Calculated properties

According to r²SCAN, Heusler Cu2ZrAl in Fm-3m has a net magnetic moment of 0.00 μB/atom.
At the r²SCAN level, trigonal Ba2PdTl in P-3m1 shows a net magnetic moment of 0.03 μB/atom.
According to r2SCAN+rVV10, orthorhombic SiCH2Br2 in Ama2 has a net magnetic moment of 0.00 μB/atom.
According to r2SCAN+rVV10, trigonal Na7S2Cl3 in P3m1 has a net magnetic moment of 0.00 μB/atom.
According to GGA-PBEsol, hexagonal ScMoC2 in P63/mmc has a net magnetic moment of 0.00 μB/atom.
According to r²SCAN, triclinic Li2VWO6 in P1 has a net magnetic moment of 0.00 μB/atom.
At the r2SCAN+rVV10 level, tetragonal KPb2Br5 in I4/mcm shows a net magnetic moment of 0.00 μB/atom.
According to r²SCAN, Sr2FeRhO4 in I4/mmm has a net magnetic moment of 0.62 μB/atom.
According to r²SCAN, CuGaSi2P4 in Pmn21 has a net magnetic moment of 0.00 μB/atom.
According to r²SCAN, orthorhombic AuAlGeSe4 in Pccm has a net magnetic moment of 0.00 μB/atom.
According to r²SCAN, rock-salt AgO has a net magnetic moment of 0.00 μB/atom.
According to HSE, tetragonal SnGeO4 in I-4 has a net magnetic moment of 0.00 μB/atom.
According to optB86b-vdW, Na5Bi4Te in Pmmm has a net magnetic moment of 0.00 μB/atom.
According to GGA-PBE, LaRh3Ga2 in P6/mmm has a net magnetic moment of 0.00 μB/atom.
According to r²SCAN, NaGe in Cmcm has a net magnetic moment of 0.00 μB/atom.
At the HSE level, cubic Li2IrSi in F-43m shows a net magnetic moment of 0.00 μB/atom.
According to GGA-PBEsol, hexagonal ScBeC in P-6m2 has a net magnetic moment of 0.00 μB/atom.
At the r2SCAN+rVV10 level, monoclinic NaSn2SbS4 in Cm shows a net magnetic moment of 0.00 μB/atom.
At the r2SCAN+rVV10 level, rhombohedral Cs4CdGe3Cl12 in R3m shows a net magnetic moment of 0.00 μB/atom.
According to r²SCAN, tetragonal RbTaWO6 in P41 has a net magnetic moment of 0.00 μB/atom.
According to r²SCAN, orthorhombic CaPbO3 in Ima2 has a net magnetic moment of 0.00 μB/atom.
According to r²SCAN, tetragonal Ti4Mo3Zn in P4/mmm has a net magnetic moment of 0.00 μB/atom.
At the r2SCAN+rVV10 level, trigonal GaZrS3 in P3m1 shows a net magnetic moment of 0.00 μB/atom.
At the r2SCAN+rVV10 level, CeSiO4 in Cmcm shows a net magnetic moment of 0.00 μB/atom.